MgSn2O5 [Cc] (non-spin-polarized) was studied in r²SCAN+U+rVV10, where its ΔE_f equals -2.2 eV per atom.